Simulation summary

1. ScAlN$_2$ [#6], neutral vacant Al site (site 1 of 4), 32 atoms per supercell, pure elements as reference: PET-OMat-S (machine-learned potential) formation energy 8.40 eV
2. Ca$_2$HfPt$_7$P$_3$ [#119], neutral P-on-Pt antisite defect (site 1 of 4), 26 atoms per supercell, pure elements as reference: DFT (PBEsol) formation energy 2.10 eV
3. Ti6BP2 [P-62m], neutral Ti vacancy (12-fold site), 27-atom cell, from the pure elements: DFT (PBEsol) formation energy 3.60 eV
4. Ru2CoNi2Al5 [P4mm], neutral Ni vacancy (14-fold site), 40-atom cell, from the pure elements: DFT (LDA) (remark: doubtful: it includes the strain energy of another functional's geometry) formation energy 1.66 eV
5. SrGa$_2$Al$_6$ [#123], neutral vacant Al site (site 3 of 3), 36 atoms per supercell, pure elements as reference: hybrid DFT (HSE06) (remark: doubtful: it includes the strain energy of another functional's geometry) formation energy 0.82 eV
6. YAg$_5$ [#216], neutral vacant Y site, 24-atom cell, Ag-rich growth conditions: DFT (LDA) (remark: doubtful: it includes the strain energy of another functional's geometry) formation energy 2.76 eV
7. TaNb3AsP3 [Cm], neutral As-on-P antisite (site 6 of 6), 32-atom cell, from the pure elements: hybrid DFT (HSE06) (remark: doubtful: it includes the strain energy of another functional's geometry) formation energy 0.72 eV
8. La3SO3 [R-3], neutral Cu interstitial, 28-atom cell, from the pure elements: DFT (r2SCAN) formation energy 0.79 eV
9. In3AlP2Sb2 [Amm2], neutral Al-on-In antisite (site 2 of 2), 32-atom cell, from the pure elements: hybrid DFT (HSE06) formation energy -0.36 eV
10. Cd$_4$Zn$_2$Se$_5$Te [#156], neutral Cd-on-Zn antisite defect (next to 4 Se), 36 atoms per supercell, pure elements as reference: hybrid DFT (HSE06) formation energy -0.01 eV
11. manganese monoselenide [#166], neutral vacant Se site (site 1 of 2), 24-atom cell, Se-rich growth conditions: DFT (PBEsol) (remark: not the ground state) formation energy 2.85 eV
12. SrAgGe$_3$ [#107], neutral vacant Ag site, 25 atoms per supercell, pure elements as reference: optPBE-vdW (remark: doubtful: it includes the strain energy of another functional's geometry) formation energy 0.11 eV
13. SrRh$_6$Ge$_3$Si [#187], neutral Si-on-Rh antisite defect (5-fold site), 33 atoms per supercell, pure elements as reference: hybrid DFT (HSE06) (remark: doubtful: it includes the strain energy of another functional's geometry) formation energy 1.80 eV
14. Pd$_2$AuAgSn$_4$ [#10], neutral Au-on-Pd antisite defect (next to 2 Au and 6 Sn), 32 atoms per supercell, pure elements as reference: hybrid DFT (HSE06) (remark: doubtful: it includes the strain energy of another functional's geometry) formation energy 1.09 eV
15. Ti$_4$CSb$_2$P [#164], neutral vacant C site, 32 atoms per supercell, pure elements as reference: MACE-MPA-0 (machine-learned potential) formation energy 2.62 eV
16. Nb$_4$NiAs [#124], neutral vacant As site, 24 atoms per supercell, pure elements as reference: PET-OMat-S (machine-learned potential) formation energy 1.57 eV
17. Cd$_5$STe$_4$ [#8], neutral Te-on-Cd antisite defect (site 3 of 5), 30 atoms per supercell, pure elements as reference: r2SCAN+D4 formation energy 2.51 eV
18. Pb$_2$Cd$_6$Se$_5$Te$_3$ [#1], neutral vacant Te site (site 3 of 3), 32 atoms per supercell, pure elements as reference: hybrid DFT (HSE06) formation energy 2.46 eV
19. Ba2SeTe [P4/mmm], neutral Te vacancy, 32-atom cell, from the pure elements: DFT (r2SCAN) formation energy 4.53 eV
20. Ga$_4$AlAs$_4$Sb [#160], neutral Al-on-Ga antisite defect (site 4 of 4), 30 atoms per supercell, pure elements as reference: DFT (PBEsol) formation energy -0.23 eV
21. FrRb$_2$Au$_3$ [#123], neutral vacant Au site (next to 6 Au and 8 Rb), 24 atoms per supercell, pure elements as reference: DFT (r2SCAN) formation energy 0.38 eV
22. Ba2SiSe5 [Cm], neutral Se vacancy (site 3 of 4), 32-atom cell, from the pure elements: hybrid DFT (HSE06) (remark: doubtful: it includes the strain energy of another functional's geometry) formation energy 0.16 eV
23. BaGa$_3$Si [#107], neutral vacant Ga site (5-fold site), 45 atoms per supercell, pure elements as reference: hybrid DFT (HSE06) (remark: doubtful: it includes the strain energy of another functional's geometry) formation energy 1.36 eV
24. Y4ZnN3 [P63/mmc], neutral Y-on-Zn antisite, 48-atom cell, from the pure elements: DFT (r2SCAN) formation energy 1.09 eV
25. TiAl$_2$ [#194], neutral vacant Ti site, 36-atom cell, Ti-rich growth conditions: MACE-MPA-0 (machine-learned potential) formation energy 2.47 eV
26. RuPtAgAl [F-43m], neutral Al-on-Ag antisite, 32-atom cell, from the pure elements: DFT (PBEsol) formation energy -3.49 eV
27. Ca$_3$AuIn$_3$Ge$_2$ [#157], neutral Au-on-Ge antisite defect, 27 atoms per supercell, pure elements as reference: SevenNet-l3i5 (machine-learned potential) formation energy -0.51 eV
28. UCu$_2$Si$_2$ [#129], neutral vacant Si site (5-fold site), 30 atoms per supercell, pure elements as reference: DFT (PBEsol) formation energy 2.29 eV
29. Sc5AuAl4 [P4/mmm], neutral Sc vacancy (site 3 of 3), 40-atom cell, from the pure elements: r2SCAN-L (remark: doubtful: it includes the strain energy of another functional's geometry) formation energy 1.45 eV
30. SnAl$_2$O$_4$ [#40], neutral Sn-on-Al antisite defect, 42 atoms per supercell, pure elements as reference: DFT (r2SCAN) formation energy 5.88 eV
31. HgZn7SeTe7 [Pm], neutral Zn vacancy (site 2 of 7), 32-atom cell, from the pure elements: PET-OMat-S (machine-learned potential) formation energy 2.01 eV
32. YSc$_2$Zn [#99], neutral interstitial H atom, 32 atoms per supercell, pure elements as reference: r2SCAN+SOC (remark: doubtful: it includes the strain energy of another functional's geometry) formation energy -1.20 eV